Computed values

| crystal | symmetry | system | functional | remark | result |
|---|---|---|---|---|---|
| Sr and Hf co-doped wurtzite AlN (25% and 25% of cation sites, respectively) | - | σ = 0, Al24Sr12Hf12N48 SQS (one configuration), lowest path found for P reversal of 48 f.u., no constraint on the path | r2SCAN+rVV10 | not checked against measurements; the path passes a structure below both polar states | barrier height for polarization switching 18.5 meV per formula unit |
| bare rutile GeO2(110) | - | ordered monolayer of the amine C8H19N (R-NH2 → RNH2*, R = octyl), 2.8 molecules per nm², 1 per cell | rev-vdW-DF2 | this kind of calculation missed its lab check; sensitive to the slab's thickness; such changes were mostly too negative | ΔWF upon coating (vacuum-level offset, band bending not included) -2.78 eV |
| O(2×2)/Ru(0001) surface with hcp-site O at 1/4 ML coverage | - | C atom (in C2H6N; bonded to 3 H and N; C-N 1.47 Å) of the adsorbed product of the step Ti(NMe2)4 → Ti(NMe2)3* + NMe2*, 0.99 nm⁻² coverage | PBEsol ΔSCF on r2SCAN+rVV10 geometries | not checked against measurements; the product may have lower forms | core-level C 1s binding-energy shift (relative to C bonded to 3 H and N in gaseous Ti(NMe2)4, a mean over 8 such atoms, after adding the adsorbate-free surface's work function) -0.27 eV |
| clean Si(001)-(2×1) surface | - | gain peak (mostly the antisymmetric stretch of H bonded to Ge and Si) in the infrared difference spectrum (after less before, reacting groups only, field normal to the surface, 20 cm-1 line width) of the step Ge2H6(g) → Ge2H5* + H* (at the two atoms of one dimer (bare Si and bare Ge)), supercell cross-section 2.4 nm² | r2SCAN+rVV10 | the product may have lower forms | band position (harmonic approximation) 1695 cm⁻¹ |
| polar orthorhombic (Pca21) HfO2 with Y on 12.5% of the cation sites and compensating vacancies on 3.12% of the O sites, with the dopants filling adjacent cation planes in turn, normal to the polar phase's b axis | - | fully relaxed (zero stress), Hf28Y4O62 supercell, single ferroelectric domain, Voigt axes 1 ∥ long lattice vector and 3 ∥ P counted from fluorite | r2SCAN+rVV10 | not checked against measurements | piezoelectric coefficient e33 -1.05 C/m2; piezoelectric coefficient e31 -0.97 C/m2; piezoelectric coefficient e32 -1.26 C/m2; piezoelectric coefficient e15 0.00 C/m2; piezoelectric coefficient e24 0.55 C/m2 |
| amorphous multicomponent oxide with In, Ga and Zn cations in a mole ratio of 1:4:1 | - | H atom (neighbours Ga at 1.58 Å (which has 4 O), Ga at 1.92 Å (5 O); nearest O at 2.30 and 2.50 Å) at an O vacancy holding one H (charge -1; as H on metal; the missing O was bonded to 2 Ga; nearest metals Ga at 1.9 Å, Ga at 2.3 Å, Zn at 2.6 Å, Ga at 2.9 Å and Zn at 3.0 Å) | LAK on r2SCAN geometries | such values missed their lab check, which had only other elements; a learned potential made the glass; metals trap two of the electrons, and in HSE06 such forms are almost never as stable as charge +1 | ²H quadrupolar coupling constant (C_Q) 0.091 MHz; EFG asymmetry parameter η 0.14 |
| B-Ta2O5 | C2/c | Sb substituting for Ta (SbTa) | HSE | a charge may not be stable; a further charge may be stable | most positive stable charge state 1 e |
| 4H-SiC | - | pair made of Mg substituting for Si and As substituting for Si (MgSi–AsSi), 4H polytype, charge +1, spin 1, on the hexagonal site of Si and the quasi-cubic site of Si, about Cs symmetry, nucleus: Si with 4 C at 1.86 to 1.90 Å, 1.86 Å from the atom with the most spin | DD-PBE0 on HSE06 geometries | - | integrated spin magnetization in the atom's Voronoi volume 0.004 electrons |
| β-Si3N4(0001) with respective NH2 and NH surface densities of 6.0 and 6.0 nm⁻² | - | reaction N-H* + BMe3 → N-BMe2* + CH4 (first ligand exchange), slab area 1.50 nm² per cell | RPBE//r2SCAN+rVV10 | r2SCAN+rVV10 missed its lab check on barriers | ΔE‡ relative to the adsorbed reactants 1.44 eV; ΔE‡ relative to separated reactants 1.58 eV; reverse activation energy relative to the adsorbed products 2.42 eV; overall E_a (max. rise from any state to a later state, incl. desorption) 1.58 eV |
| oxygen-deficient Al-doped rutile TiO2 (2 Ti-site Al and 1 O vacancy in 8 f.u.) | - | lowest-energy configuration found, (110) film strained 50% of the way to the IrO2 lattice, space group Cm, ideal rutile axes with a ≤ b | r2SCAN+rVV10 | not checked against measurements; the film keeps a shear from its dopants' order; undoped rutile TiO2 comes out much too soft; includes local shifts around the defects | ionic polarisation using formal charges 14.9 μC/cm² |
| α-cristobalite SiO2(101) surface with 4.9 single silanol groups/nm² | - | reaction O-H* + SiMe3(NHSiMe3) + MeNH2 → O-SiMe3* + SiMe3(NH2) + MeNH2 (first ligand exchange), slab area 1.63 nm² per cell | RPBE//r2SCAN+rVV10 | not checked against measurements; the by-product is still bonded | reaction energy from isolated reactants to adsorbed products (before desorption) 0.99 eV; joint desorption energy of the two gaseous products -1.52 eV |
| reaction MoHCp(CO)3* → MoH(cyclo[CCHCHCHCH])(CO)3* + H* on Mo(110) precovered with 11.4 O per nm² | - | cell cross-section 1.75 nm^2 | harmonic transition-state theory on RPBE//rev-vdW-DF2 | the layer has a lower arrangement that the search missed; the barrier may be far too high, as the path may not begin at the reactant's lowest pose; may be too fast, as any rise to the separated fragments isn't counted | log10(reaction probability per collision from the gas) at 300 °C, site blocking by the layer ignored -25.2 |
| α-Al2O3 | - | Ta in an interstitial position (Ta_i), spin state with total moment 1 μB for defect charge +4 and 0 μB for defect charge +3 | HISS | the same atoms are lower as another defect; a lower electronic state was found; an unsure charge correction; one vibration describes it poorly; such values missed their lab check | mean number of phonons emitted (Huang–Rhys factor) on relaxing in charge state +4 from the charge +3 geometry 35; energy of the effective phonon mode at charge +4, 1D configuration coordinate for the +4/+3 transition 37 meV; mean number of phonons emitted (Huang–Rhys factor) on relaxing in charge state +3 from the charge +4 geometry 45; energy of the effective phonon mode at charge +3, 1D configuration coordinate for the +4/+3 transition 54 meV; emission linewidth at 0 K for electron capture by the +4 charge state 0.58 eV; emission bandwidth at 0 K for hole capture by a center of charge +3 0.61 eV |
| In2O3 in the amorphous phase | - | O atom (bonded to 4 In; 2.61 Å from the defect) at an O vacancy with one H 3.3 Å away (charge -1; as H on metal; the missing O was bonded to 3 In; the metals nearest to the vacant site are In at 1.4 Å, In at 1.9 Å, In at 2.3 Å, In at 3.1 Å and In at 3.8 Å) | LAK on r2SCAN geometries | such values missed their lab check; a learned potential made the glass; metals trap two of the electrons, and in HSE06 such forms are almost never as stable as charge +1; the sign means little, as η is near 1 | nuclear quadrupole coupling constant C_Q of ¹⁷O 1.99 MHz |
| [Pt(C2HO4)(H2O)3]⁺ = [Pt(C2O4)(H2O)2] + H2O + H⁺ (aqueous) | - | ligand, in any protonation state: oxalate | LC-ωPBE-D3(BJ)/SMD//B3LYP-D4 with no outer waters and a literature proton hydration energy | the same calculation in ωB97M-V/SMD missed its lab check; the method's mean absolute error on like measurements is 4.1 log units | pK_a at 25 °C -6.6 |
| polar orthorhombic (Pca21) HfO2 with Gd on 6.25% of the cation sites and compensating vacancies on 1.56% of the O sites | - | Hf30Gd2O63 SQS (one configuration), (001) film strained biaxially by +1%, collective polarization reversal with role reversal of polar and spacer layers | DFT-LDA | the same calculation in r2SCAN+rVV10 missed its lab check; real films switch at far lower fields | ideal coercive field from the steepest point of the switching energy profile, forward 17.2 MV/cm; backward-switching intrinsic E_c, from the steepest gradient of the energy–polarization path 17.5 MV/cm |
| self-trapped holes (a peroxide at charge +2) in amorphous InGaZnO4 of low density (5.53 g/cm³) | - | within a few angstroms of a valence-band-edge oxygen atom, originally with one gallium neighbor at 1.95 Å and zinc neighbors at 1.97, 2.04 and 2.08 Å | HSE | a learned potential made the glass; not checked against measurements, and a related check on crystals missed; a single hole may be bound too weakly; one site in one model; includes a lasting rearrangement of the glass; a lower form of another sort isn't counted | (1+/2+) CTL below the CBM 0.48 eV; (0/1+) CTL below the CBM 2.13 eV; (1+/2+) CTL above the VBM 1.91 eV; (0/1+) CTL above the VBM 0.26 eV |
| a shorted capacitor of polar (Pca21) Hf0.5Zr0.5O2 (001) between W(110) electrodes | - | 8 cation planes thick, ordered alloy, bcc W strained to fit the film, abrupt single-domain model, polarization counted from cubic fluorite, with Pt in place of the metal of the electrode's first plane at its top interface, polarized away from the top interface | PBEsol with a finer k-mesh on r2SCAN+rVV10 geometries | the same calculation in HSE06 missed its lab check; an electrode reconstructed | n-type SBH (polarization away from the interface) 1.96 eV; Schottky barrier for electrons Φ_Bn (P toward the contact) 1.78 eV; hole SBH at the interface on the tail side of the polarization vector 2.06 eV; hole barrier height for polarization directed toward the interface 2.24 eV |
| clean Ir(111) | - | ordered monolayer of the thiol C6H5F9S (R-SH → RS* + ½ H2, R = 1H,1H,2H,2H-perfluorohexyl), grafting density 3.14 molecules/nm², 2 per simulation cell | BEEF-vdW on rev-vdW-DF2 geometries | not checked against measurements | Φ_bare 5.72 eV |
| the gas-phase abstraction GeH4 + O → GeH3 + OH | - | - | CCSD(T)//ωB97X-D3(BJ) | - | reaction enthalpy ΔH_r (298 K) -64.6 kJ/mol |
| ordered Hf0.5Zr0.5O2 | Pc | pair made of Al substituting for Zr and Al substituting for Zr (AlZr–AlZr), polar orthorhombic phase, Hf and Zr in alternate (001) planes, charge -1, spin 1/2, about C1 symmetry, nucleus: Hf with 7 O at 2.03 to 2.32 Å, 2.21 Å from the atom with the most spin | HSE | this charge is never the stable one | integrated spin magnetization in the atom's Voronoi volume -0.007 electrons; d-orbital spin population in the atom's PAW sphere -0.007 electrons |
| bare Pt(111) | - | Cl atom (in Cl3MoO; bonded to Mo) of the adsorbed product of the step MoOCl4 → MoOCl3* + Cl*, coverage 0.94 per nm² | r2SCAN ΔSCF on r2SCAN+rVV10 geometries | its lab check passed, but had no case like this; the program warned about the relaxation's electronic state; the product may have lower forms; a charge-transfer final state, so the main line may lie higher | binding energy of the Cl 2p3/2 photoemission line (zero at the Fermi level, calibrated using one measured line) 197.67 eV |
| amorphous Ga-Zn oxide (Ga:Zn = 1:5) | - | O atom (bonded to 2 Ga and 1 Zn at 1.83 to 2.02 Å), defect-free, quenched sample 4 | r²SCAN | such values missed their lab check; a learned potential made the glass; the sign means little, as η is near 1 | nuclear quadrupole coupling constant C_Q of ¹⁷O -4.66 MHz; EFG asymmetry parameter η 0.95 |
| homogeneous gas-phase protolytic reaction between In(CH3O)F2 and CH3OH producing In(CH3O)2F and HF | - | - | r2SCAN-D4//ωB97X-D3(BJ) | - | reaction enthalpy ΔH_r (298 K) 27.7 kJ/mol |